{"compound": "RbNaPbO3", "space_group": "Cmcm", "method": "HSEsol", "volume per atom [A^3/atom]": 17}